PBEsol+SOC predicts that Fe5Hf [Cmmm, #65] has a mean density of states in a window of roughly ±0.2 eV centred on EF of 0.628 states/eV per atom, a largest local magnetic moment (spin contribution) of 2.330 μ_B and a maximum on-site orbital magnetic moment (absolute value) of 0.073 μ_B.
rev-vdW-DF2 predicts that Mo2P3 [P-6m2, #187] has a mean density of states in a window of roughly ±0.2 eV centred on EF of 0.235 states/eV per atom.
TM predicts that AgAuSr2 [P4/mmm, #123] has an average volume per atom of 27.9 Å3/atom.
DFT (r2SCAN) gives Ti4GeSiC2 [P-6m2] a phonon-limited basal-plane resistivity at 300 K of 17.47 uOhm cm, a c-axis electron-phonon resistivity at 300 K of 36.94 uOhm cm, a λ of 0.333 and an electron mean free path λ (300 K) of 7.030 nm.
DFT (r2SCAN) gives CuRh [P4mm, #99] a mean density of states in a window of roughly ±0.2 eV centred on EF of 1.137 states/eV per atom, a direction-averaged ωp of 5.012 eV, a basal-plane Drude plasma energy ħω_p of 5.356 eV, a ħω_p,c of 4.242 eV, a directionally averaged resistivity–mean free path product of 7.451 10⁻¹⁶ Ω m² and a product of resistivity and electron mean free path in the ab plane of 6.345 10⁻¹⁶ Ω m².
PET-OMAD-S (machine-learned potential) gives ordered In0.75Ga0.25S [Pm, #6] a bulk modulus B0 of 30 GPa.
hybrid DFT (HSE06) predicts that SnMgF6 [R-3, #148] has a computed lowest direct bandgap of 5.926 eV.
hybrid DFT (HSE06) predicts that Pt3AuAl8 [Pm-3m] (remark: without LO-TO splitting) has a highest-frequency Γ mode without LO–TO splitting of 324 cm^-1.
HSE06+BSE gives YPO2S [P3m1, #156] an Eb (lowest direct exciton) of 0.303 eV and a real part of the complex refractive index at 589 nm with excitonic effects of 2.860.
SevenNet-0 (machine-learned potential) predicts that W2Ta3N5 [P-6m2, #187] has a VRH shear modulus G of 120.0 GPa, a VRH Young's modulus of 320.8 GPa, an elastic stiffness coefficient c11 of 467.8 GPa, an elastic stiffness coefficient c12 of 248.0 GPa, an elastic stiffness coefficient c13 of 195.3 GPa and an elastic stiffness coefficient c33 of 777.3 GPa.
DFT (PBEsol) predicts that ordered HgS0.4Se0.6 [R3m, #160] (remark: without LO-TO splitting) has a highest-frequency Γ mode without LO–TO splitting of 267 cm^-1.
DFT (r2SCAN) gives InSn [P-6m2] a product of resistivity and electron mean free path in the ab plane of 7.076 10⁻¹⁶ Ω m² and a bulk resistivity × MFP, c direction of 7.082 10⁻¹⁶ Ω m².
DFT (PBEsol) gives CdNa2KH5 [Immm, #71] (remark: without LO-TO splitting) a highest-frequency Γ mode without LO–TO splitting of 1393 cm^-1.
PET-OMAD-S (machine-learned potential) gives Ti4GeC2Sb [P-6m2, #187] a heat of formation of -0.85 eV atom⁻¹.
HSE12s predicts that BaSrMnTeO6 [F-43m] (remark: not the ground state) has an average volume per atom of 13.3 Å3/atom.
PBE0+SOC gives InAl3Bi4 [Cm] an average volume per atom of 33.6 Å3/atom.